Calculated properties

Compound & Space group & System & Theory & Remark & Result \\
\hline
theta-Al2O3 & - & fluorine–hafnium defect pair (F_O–Hf_Al), charge -1, spin 1/2, on the O site with 3 Al at a mean 1.83 Å and the Al site with 6 O at a mean 1.93 Å, about C1 symmetry, nucleus: O with 3 Al at 1.74 to 1.87 Å, 3.46 Å from the atom with the most spin & PBEsol on HSE06 geometries & - & a_iso(¹⁷O) -23.3 MHz; axial component of the ¹⁷O hyperfine tensor, (A∥ − A_iso)/2 -2.33 MHz; quadrupolar coupling constant χ of oxygen-17 3.84 MHz; site spin magnetisation (Voronoi-cell integration) 0.020 electrons \\
monoclinic ZrO2 & P21/c & Co on Zr's site, charge +2, spin 5/2, about C1 symmetry, nucleus: O with 1 Co at 1.73 Å and 2 Zr at 2.26 Å, 1.73 Å from the atom with the most spin & DD-PBE0 on HSE06 geometries & a lower, rearranged state exists; the ground state is unsure & a_iso(¹⁷O) -8.45 MHz; axial component of the ¹⁷O hyperfine tensor, (A∥ − A_iso)/2 -6.93 MHz; quadrupolar coupling constant χ of oxygen-17 -3.71 MHz; site spin magnetisation (Voronoi-cell integration) 0.369 electrons \\
polar orthorhombic HfO2 & Pca21, orthorhombic & zirconium dopant on a hafnium site (Zr_Hf), charge -1, spin 1/2, about C1 symmetry, nucleus: O with 3 Hf at 2.03 to 2.16 Å, 3.54 Å from the atom with the most spin & HSE06 & the electron may be partly the host's own & a_iso(¹⁷O) -21.8 MHz; axial component of the ¹⁷O hyperfine tensor, (A∥ − A_iso)/2 -3.78 MHz; quadrupolar coupling constant χ of oxygen-17 1.85 MHz; EFG asymmetry parameter η 0.47; site spin magnetisation (Voronoi-cell integration) 0.054 electrons; net s-electron spin within the atom's projector augmented-wave sphere 0.002 electrons \\
rutile GeO2 & P42/mnm & Os on Ge's site, charge +1, spin 3/2, about D2h symmetry, nucleus: O with 3 Ge at 1.88 to 1.90 Å, 3.92 Å from the atom with the most spin, mean of 8 alike & r2SCAN on HSE06 geometries & the ground state is unsure; in a test radical the isotropic part was over 25% off the all-electron value & a_iso(¹⁷O) -0.84 MHz; axial component of the ¹⁷O hyperfine tensor, (A∥ − A_iso)/2 -0.38 MHz \\
cubic Y2O3 & Ia-3 & Hf on Y's site next to interstitial H, charge -1, spin 1/2, on the Y site with 6 O at a mean 2.28 Å, about C1 symmetry, nucleus: O with 4 Y at 2.21 to 2.30 Å, 2.25 Å from the atom with the most spin & r2SCAN on HSE06 geometries & in a test radical the isotropic part was over 25% off the all-electron value & a_iso(¹⁷O) -16.7 MHz; axial component of the ¹⁷O hyperfine tensor, (A∥ − A_iso)/2 -3.75 MHz \\
HfZrO4 & Pc & N on O's site next to W on Hf's site, polar orthorhombic phase, Hf and Zr in alternate (001) planes, charge 0, spin 1/2, on the O site with 2 Hf and 1 Zr at a mean 2.11 Å, about C1 symmetry, nucleus: O with 1 W at 1.99 Å and 2 Zr at 2.06 to 2.20 Å, 1.99 Å from the atom with the most spin & r2SCAN on HSE06 geometries & in a test radical the isotropic part was over 25% off the all-electron value & a_iso(¹⁷O) -4.53 MHz; axial component of the ¹⁷O hyperfine tensor, (A∥ − A_iso)/2 -5.86 MHz \\
hexagonal La2O3 & - & iron dopant on a lanthanum site (Fe_La), charge +1, spin 3, about Cs symmetry, nucleus: O with 5 La at 2.68 to 2.80 Å and 4 O at 2.97 to 3.02 Å, 3.31 Å from the atom with the most spin & DD-PBE0 on HSE06 geometries & - & a_iso(¹⁷O) -6.50 MHz; axial component of the ¹⁷O hyperfine tensor, (A∥ − A_iso)/2 -20.9 MHz; quadrupolar coupling constant χ of oxygen-17 -15.6 MHz; site spin magnetisation (Voronoi-cell integration) 0.870 electrons \\
wurtzite ZnO & P63mc & Li on Zn's site next to a vacancy of O, charge 0, spin 1/2, about Cs symmetry, nucleus: O with 4 Zn at 1.94 to 2.00 Å, 3.22 Å from the atom with the most spin, mean of 2 alike & DD-PBE0 on HSE06 geometries & this charge is never the stable one & a_iso(¹⁷O) -24.7 MHz; axial component of the ¹⁷O hyperfine tensor, (A∥ − A_iso)/2 -5.07 MHz; quadrupolar coupling constant χ of oxygen-17 -0.79 MHz; site spin magnetisation (Voronoi-cell integration) 0.033 electrons \\